Simulation summary

| Crystal | Symmetry | Case | Functional | Remark | γ_surf [J/m²] | lab value |
|---|---|---|---|---|---|---|
| Fe3Ge2 | P-6m2 | (11-20) surface, 5.9 Å film | PET-OMat-S (machine-learned potential) | - | 1.47 | - |
| rutile-type O2Si | - | (100) surface, thickness t = 6.3 Å | non-SCC DFTB (tight binding) | - | 0.87 | O2Si (amorphous): mean surface energy = 0.27 J/m² (surface enthalpy) |
| MgCdZn2O4 | Amm2 | (010) surface, 7.9 Å film | GGA-PBEsol | - | 2.44 | - |
| orthorhombic CSi3 | Imm2 | (110) surface, thickness t = 12.9 Å | r²SCAN | - | 1.56 | - |
| akimotoite (MgO3Si) | R-3 | (0001) surface, thickness t = 9.1 Å | PBE+D3(BJ) | doubtful: it includes the strain energy of another functional's geometry | 1.49 | - |
| Cd2Hg2SeTe3 | R3m | (11-20) surface, 6.9 Å film | GGA-PBE | - | 0.17 | - |
| trigonal ordered Cd0.5Hg0.5S | P3m1 | (11-20) surface, thickness t = 4.1 Å | rev-vdW-DF2 | - | 0.34 | - |
| AlSb | - | (110) surface, thickness t = 15.2 Å | r²SCAN | doubtful: it includes the strain energy of another functional's geometry | 0.66 | - |
| orthorhombic MgN2Si | Pna21 | (010) surface, thickness t = 13.0 Å | PET-OMat-S (machine-learned potential) | - | 1.95 | - |
| hexagonal MoPb2 | P6422 | (0001) surface, thickness t = 12.6 Å | revPBE | doubtful: it includes the strain energy of another functional's geometry | 0.41 | - |
| monoclinic HfO2 | P21/c | (001) surface, thickness t = 7.9 Å | GGA-PBE | doubtful: the cells may differ in a second way, such as a distortion that only some of them made, so their differences needn't come from the stated change | 1.28 | - |
| MgO | Fm-3m | (110) surface, 13.4 Å film | r2SCAN+rVV10 | doubtful: it includes the strain energy of another functional's geometry | 2.69 | MgO (Fm-3m): surface energy = 1.2 J/m² (experimental) |
| tetragonal Al5As2N3 | I-4m2 | (100) surface, thickness t = 7.1 Å | SevenNet-0 (machine-learned potential) | - | 0.76 | - |
| orthorhombic Mo3Ta2 | Fmmm | (010) surface, thickness t = 6.9 Å | GGA-PBE | - | 2.70 | - |
| monoclinic Au3Cd2 | C2/m | (001) surface, thickness t = 4.7 Å | GGA-PBE | doubtful: it includes the strain energy of another functional's geometry | 0.58 | - |
| tetragonal ordered InAs0.8Sb0.2 | I-4m2 | (100) surface, thickness t = 4.4 Å | r²SCAN | doubtful: it includes the strain energy of another functional's geometry | 0.44 | - |
| monoclinic HfTi2 | C2/m | (110) surface, thickness t = 8.8 Å | LDA | doubtful: it includes the strain energy of another functional's geometry | 2.06 | - |
| sanmartinite (O4WZn) | - | (001) surface, thickness t = 9.9 Å | LDA | doubtful: it includes the strain energy of another functional's geometry | 1.51 | - |
| orthorhombic MoW2 | Cmme | (110) surface, thickness t = 5.1 Å | GGA-PBEsol | doubtful: it includes the strain energy of another functional's geometry | 3.65 | - |
| HfTiGe2Si2 | F222 | (110) surface, 8.7 Å film | r²SCAN | doubtful: it includes the strain energy of another functional's geometry | 1.90 | - |
| rock-salt NZr | - | (110) surface, thickness t = 14.5 Å | GGA-PBE | doubtful: it includes the strain energy of another functional's geometry | 2.63 | - |
| monoclinic IrPtSi2 | P21/m | (010) surface, thickness t = 3.5 Å | LDA | doubtful: it includes the strain energy of another functional's geometry | 1.93 | - |
| C54 TiSi2 | Fddd | (010) surface, 4.1 Å film | revPBE | doubtful: it includes the strain energy of another functional's geometry | 1.77 | - |
| orthorhombic ordered Hf0.5Ti0.5Si | Pmn21 | (100) surface, thickness t = 7.4 Å | AM05 | doubtful: it includes the strain energy of another functional's geometry | 2.12 | - |